Computed values

Compound  Symmetry  Case  Method  Remark  Result
O at the Mo/α-Al₂O₃ coincidence phase boundary, (110) plane of Mo against the Al-terminated (0001) plane of α-Al₂O₃  -  interfacial solute density of one atom per 0.77 nm², 11:4 surface cells in coincidence at 7.1°, Al₂O₃ side strained by 2.4% and -3.9%  DFT-PBEsol  not checked against measurements; an idealized interface, with no sites tried inside the Al2O3; the cell's two interfaces act on each other across the thin layer  segregation energy at the most stable site, relative to an interstitial site in bulk Mo (negative = favorable segregation) -3.75 eV
splitting of chemisorbed CH₃CH₂CH into adsorbed CH₃CH₂C and a hydrogen adatom on Al-terminated Al₃Ti(110)  -  -  rev-vdW-DF2  not checked against measurements  ΔE of reaction with adsorbates at infinite separation 0.18 eV
clean AlN(101̄0) surface  -  reaction SiH4(g) → SiH3* + H* (dissociative adsorption; SiH3 goes to the Al atom and H to the N atom) at two top atoms that surface each other across a trough (bare Al and bare N), cell cross-section 1.23 nm² parallel to the surface  ωB97M-V//r2SCAN+rVV10  not checked against measurements  reactant adsorption energy (negative if bound) -0.57 eV; reaction energy with the separated reactants as the zero of energy, to the product -1.54 eV
gas-phase dissociative ionization e⁻ + SiMe2(OSiMe3) → SiMe(OSiMe3)⁺ + CH3 + 2 e⁻  -  -  r2SCAN-D4//ωB97X-D3(BJ)  not checked against measurements  0 K thermochemical threshold energy 9.68 eV
WC  P6̄m2, no. 187  freestanding 2.41-nm-thick (0001)-oriented thin film, 17-atomic-layer slab with two W-terminated surfaces  DFT-r2SCAN  -  relaxed interlayer distance between layers 1 and 2 from the top 1.356 Å; relaxed interlayer distance between layers 2 and 3 from the top 1.447 Å; relaxed interlayer distance between layers 3 and 4 from the top 1.409 Å
wurtzite Al0.75Sc0.25N with Zn on 2.08% of the cation sites and O on 2.08% of the anion sites  -  stress-free, one quasi-random Al35Sc12ZnN47O cell  DFT-PBEsol  not checked against measurements  cell length a 3.225 Å; unit-cell parameter c 5.006 Å
a-SiO₂ (4.1 OH/nm²)  -  MoF6 adsorbed on a full inhibitor layer of trimethoxy(propyl)silane (bound by Si(nPr)(OMe)3 + H* → SiC5H13O2* + CH4O; 2.8 per nm²), less one molecule per cell,, 1.45 nm² slab cell, gas phase at 10 Pa  transition-state theory on optB88-vdW//r2SCAN+rVV10  not checked against measurements; one patch of a glass that a learned potential made; the slab has a lower form; with estimated vibrations  log10 of the equilibrium fractional coverage by the intact molecule at 400 °C, ignoring reactions -7.1
Co(CH₂CHCH₂)(CO)₂(ads) on CoSi(100) with Co/Si termination  -  -  rev-vdW-DF2  this method missed its lab check  energy of formation from Co(s), CH₄(g), H₂O(g) and H₂(g) 4.44 eV
gaseous RhOF⁺  -  doublet, cation of: fluorooxorhodium  ωB97X-D3(BJ)  -  Hirshfeld atomic charge of Rh 1.18 e; Hirshfeld atomic charge of O -0.02 e; Hirshfeld atomic charge of F -0.16 e; net Hirshfeld spin population at the Rh site 0.46; net Hirshfeld spin population at the O site 0.52; net Hirshfeld spin population at the F site 0.03
amorphous 10:1:1 indium-gallium-zinc oxide  -  O atom (bonded to 3 In and 1 Zn; 3.05 Å from the defect) at an O vacancy holding one H (charge -1; as H on metal; the missing O was bonded to 3 In; nearest metals Ga at 1.6 Å, In at 2.1 Å, In at 2.1 Å, In at 2.2 Å and In at 3.9 Å)  DFT-r2SCAN  not checked against measurements; a learned potential made the glass; it may ionize in a larger cell; metals trap two of the electrons, and in HSE06 such forms are almost never as stable as charge +1; without the cell's charged background, about 0.2 eV higher per unit of positive charge; with the core hole its sign may differ  initial-state ΔBE(O 1s) vs. the O mean in the defect-free film 0.10 eV; initial-state contribution to the O 1s binding energy shift, referenced to the same atom with no defect present -0.01 eV
bare (0001) face of ruthenium  -  tricarbonyl(1,3-cyclohexadiene)ruthenium adsorbed on a full inhibitor layer of acetylacetone (enol) (bound by Hacac → C5H7O2* + ½ H2; 2.5 per nm²), less one molecule per cell,, cell footprint 1.57 nm²  transition-state theory on optB88-vdW//r2SCAN+rVV10  not checked against measurements; with estimated vibrations  k_B T² d ln k_des/dT for molecular desorption at 250 °C 2.51 eV; log10 of the molecular desorption rate constant in s⁻¹ at 150 °C -9.0; log10 of the molecular desorption rate constant in s⁻¹ at 250 °C -3.2; log10 of the molecular desorption rate constant in s⁻¹ at 350 °C 0.6
GaN  -  N self-interstitial paired with a substitutional Si impurity at the Ga site, charge 0, Cs symmetry, local vibrational mode: the 5th highest of 11  DFT-r2SCAN  may lie within the host's longitudinal optical band  fraction of the mode's kinetic energy on an N atom 1.79 Å from the defect's Si (larger fraction of 2 such atoms) 0.43; proportion of the vibrational mode's kinetic energy carried by an N neighbour 1.79 Å away from the Si of the defect (lesser share of 2 such neighbours) 0.18; kinetic energy distribution (KED) fraction for the Si atom in the defect 0.11; fractional contribution to the kinetic energy of the mode from one nitrogen atom located 1.77 Å from the defect silicon 0.04; kinetic energy distribution (KED) fraction for the N atom in the defect 0.03
MnP-type NiSi  Pnma  N migration by the interstitial mechanism, path: the lowest for long-range travel along one line  DFT-r2SCAN  a rival form or path lies close; not checked against measurements  lowest principal value of the elastic dipole difference, saddle point minus orientation-averaged ground state (positive = expansive) -7.5 eV; middle principal value of the elastic dipole difference between the transition state and the orientational average of the ground state, positive for expansion 1.4 eV; largest eigenvalue of ΔP_ij = P_ij(saddle) − ⟨P_ij(ground state)⟩ averaged over orientations (positive for lattice expansion) 11.7 eV
breakdown of SiHOH already adsorbed on molybdenum (111) into OH* and SiH*  -  -  r2SCAN+rVV10//rev-vdW-DF2  the same calculation in rev-vdW-DF2 missed its lab check  intrinsic activation energy of the surface step, from the adsorbed reactant 0.47 eV
β-Si3N4  P63/m  vacancy of Si next to interstitial H, charge -3, Cs symmetry  DFT-r2SCAN  -  bond length r(H–N) in the defect centre 1.028 Å; H···N distance from the defect H atom to the nearest acceptor it points toward 2.195 Å; net spin magnetic moment 0 μ_B
HfO₂  P4₂/nmc, no. 137  Ni in an interstitial position  DD-RSH-CAM  a lower state may be missing; less sure for a partly filled d or f shell; this method missed its lab check  transition level ε(+4/+2) measured from the VBM 1.85 eV; transition level ε(+4/+2) measured down from the CBM 5.47 eV; transition level ε(+2/+1) measured from the VBM 5.26 eV; transition level ε(+2/+1) measured down from the CBM 2.06 eV; transition level ε(+1/-2) measured from the VBM 6.24 eV; transition level ε(+1/-2) measured down from the CBM 1.07 eV
4H-SiC  P6₃mc, no. 186  substitutional Rh impurity at the Si site, hexagonal Si site, spin moment 0 μB in charge state +1 and 1 μB in charge state 0  r2SCAN + one-dimensional multiphonon theory with HSE06 coupling  from an extrapolated curve; other routes probably dominate; such values missed their lab check badly, and real capture can be far faster  direct non-radiative multiphonon capture cross-section for electrons at room temperature, defect initially in charge state +1 1e-18 cm²
borophosphosilicate glass (Si₂₈B₆P₄O₇₅, B:P:Si = 3:2:14)  -  reaction Si-O + NH3 → Si-NH2 + H-O of one molecule with one Si-O bond, at a typical Si–O–Si linkage of 128°, breaking bond 1.64 Å, target Si bonded to 4 O, leaving O to 2 Si  PBE0-D3(BJ) on r2SCAN+rVV10 geometries  not checked against measurements; the glass is a bond-switching model; other bonds change too  encounter complex energy relative to the infinitely separated molecule and glass -0.98 eV
amorphous 1:2:1 indium-gallium-zinc oxide  -  O atom (bonded to 1 In, 2 Ga and 1 Zn; to 2 Ga and 1 Zn without the defect; 2.57 Å from the defect) at an O vacancy holding two H (charge 0; as two H on metals; the missing O was bonded to 1 Ga and 3 Zn; nearest metals Zn at 1.7 Å, Zn at 1.9 Å, Zn at 1.9 Å, Ga at 2.4 Å and In at 3.5 Å)  DFT-r2SCAN  such values missed their lab check; a learned potential made the glass; includes a lasting rearrangement of the glass  ¹⁷O C_Q -3.26 MHz; η (EFG) 0.70
InGaZnO₄  P2/m, no. 10  H in an interstitial position paired with F in an interstitial position, cation-ordered cell, M = 2 μB at charge +2, M = 1 μB at charge +1  DFT-HSE06  the same atoms are lower as another defect; such values missed their lab check  effective harmonic phonon energy of the q = +2 potential energy curve in the +2/+1 configuration coordinate diagram 27 meV; ΔE_rel at q = +1, initial geometry q = +2 1.19 eV; Huang–Rhys S of the final charge state +1 after a vertical transition at the geometry of charge state +2 37; effective harmonic phonon energy of the q = +1 potential energy curve in the +2/+1 configuration coordinate diagram 28 meV; FWHM at 0 K of the luminescence from electron capture by a centre of charge +2 0.49 eV
gas-phase electron-impact dissociative ionization SnFCl + e⁻ → F⁺ + SnCl + 2e⁻  -  -  CCSD(T)//ωB97X-D3(BJ)  not checked against measurements  0 K thermochemical threshold energy 22.44 eV
β-Ga2O3 (C2/m) with W on 1.67% of the Ga sites (6.3×10²⁰ cm⁻³)  -  periodic array of neutral dopants, site beside 6 O, at the undoped r2SCAN lattice, site symmetry m, no spin-orbit coupling  TASK on r2SCAN geometries  not checked against measurements  impurity scattering potential for electrons (rms matrix element times cell volume) at q = 0.56 Å⁻¹ and 0.92 eV from the conduction band edge 40 eV Å³
D1a WNi₄  -  r2SCAN-relaxed structure  PBEsol + Boltzmann transport with a constant mean free path  the same calculation in r2SCAN missed its lab check  low-field Hall coefficient R_0 for H ∥ a at T = 295 K 0.569 ×10⁻¹⁰ m³/C; ordinary weak-field Hall coefficient at 295 K with the field along the c axis (negative for electron-like carriers) 1.54 ×10⁻¹⁰ m³/C; ordinary Hall effect (OHE) coefficient averaged over orientations at 295 K (weak field, negative for electrons) 0.893 ×10⁻¹⁰ m³/C
Cl at the coincidence interface of Mo(110) with Si-terminated 3C-SiC(111)  -  one solute atom per 0.84 nm², matched at 6:5 surface cells, rotated by 19.5°, SiC strained by 2.3% and 0.2%  DFT-r2SCAN  this method missed its lab check; an idealized interface, with no sites tried inside the SiC; includes a transfer of charge that parted faces wouldn't have  change in Griffith work of interfacial separation per solute atom (Rice-Wang, negative if embrittling), solute on the SiC fracture surface -3.98 eV; change in work of separation per unit area, solute on the SiC fracture surface -0.76 J/m^2
graphite(0001)  -  one impact of a neutral 5 eV Ar atom, incident at 60° from the normal, on a line that passes 1.38 Å from C at the top and 1.31 Å from C at the top, slab at 0 K, depths below the host's highest atom, negative above it  r2SCAN molecular dynamics  the total energy wasn't well conserved; one trajectory, not a mean  ΔPE at 1.3 fs -0.03 eV; ΔPE at 15.6 fs 0.01 eV; ΔPE at 28.6 fs 0.18 eV; ΔPE at 41.6 fs 0.55 eV; ΔPE at 57.2 fs 0.94 eV; ΔPE at 72.8 fs 1.01 eV
2H-WSe₂:Ta (P63/mmc, [Ta] = 3.2×10²⁰ cm⁻³, 2% of W sites)  -  layered bulk crystal, periodic neutral dopants, pristine r2SCAN+rVV10 cell, no SOC  TASK on r2SCAN+rVV10 geometries  the same calculation in HSE06 missed its lab check; the sampled k-points may miss some valleys  hole optical effective mass 0.848 mₑ; ω_p (unscreened) 0.724 eV
hydroxylated bixbyite In₂O₃(111) with 3.4×10¹⁴ cm⁻² bridging OH groups  -  reaction O-H* + Hf(NMe2)4 → O-Hf(NMe2)3* + HNMe2 (first ligand exchange), cell cross-section 1.78 nm² parallel to the surface  transition-state theory on HSE06-D3(BJ)//r2SCAN+rVV10  r2SCAN+rVV10 missed its lab check on barriers; a barrierless path may exist; a lower path may exist; the products lie above the transition state  log10[k(100 °C)/s⁻¹], starting from the adsorbed state 11.4; log10[k(200 °C)/s⁻¹], starting from the adsorbed state 11.7; log10[k(300 °C)/s⁻¹], starting from the adsorbed state 11.9; log10[k(400 °C)/s⁻¹], starting from the adsorbed state 12.1
the transition state of the gas-phase reaction HfCp2Cl2 + Si(NH2)3 → HfCp2Cl + SiCl(NH2)3  -  doublet path; second reactant: a molecular model of a K centre, which is a threefold Si with an unpaired electron; surface modeled: silicon nitride  ωB97X-D3(BJ)  -  unsigned imaginary frequency ν_i 353 cm⁻¹; additional inter-reactant Hf–Si bond distance 4.19 Å; Mayer bond order for the additional inter-reactant Hf-Si bond 0.18; sum of Hirshfeld charges on the atoms of the first reactant -0.03 e; summed atomic spin populations Σρ_spin of the reactant 1 fragment 0.42
Cl on O's site in amorphous In-Ga oxide (In:Ga = 3:1)  -  -  DFT-HSE06  a learned potential made the glass; not checked against measurements  site-to-site spread (1σ) in the reaction energy of filling V_O from ½Cl₂ (empty q = +2, filled q = +1, E_F at the CBM) 0.48 eV
IrSi  Pnma, no. 62  freestanding [100]-oriented nanowire, 0.44 nm in diameter,, 6 atoms/cell, cell formula Ir₃Si₃  PBEsol on rescaled r2SCAN geometries  not checked against measurements; partly reconstructed from the ideal cut  energy per atom relative to the bulk crystal at 0 K 2.017 eV atom⁻¹; effective surface energy γ_eff at 0 K (excess energy per nominal area) 2.53 J/m^2
aqueous oxidation of the Si-Ge bond of SiH2(GeH3)-GeH3 (a cluster model of SiGe) by peracetic acid with HF  -  extra explicit H2O: 3, etchant: 1 M and preassociated, oxidation: single-step  r2SCAN-D4/SMD//B3LYP-D4  this method missed its lab check; the change with temperature is unreliable; ωB97M-V's barriers for Ge and SiGe are far above those from measured etch rates  log₁₀(k_TST/s⁻¹) per bond (80 °C, [preassociated etchant] = 1 M) -0.7
a 6-atom Al cluster on Rh(111)  -  lowest form found, unreacted with the surface  DFT-PBEsol  the same calculation in r2SCAN+rVV10 missed its lab check; a larger cell may hold a lower, longer shape  cluster binding energy per atom vs. separated adatoms on the surface (positive = bound) 0.22 eV; dissociation energy for loss of one atom as an isolated adatom 0.42 eV; E_f/atom, referenced to the bulk metal -1.17 eV; E_b/n relative to isolated gas-phase atoms (positive = bound) 4.98 eV; dissociation energy into adsorbed 4-atom and 2-atom clusters 0.68 eV; dissociation energy into adsorbed 3-atom and 3-atom clusters 0.39 eV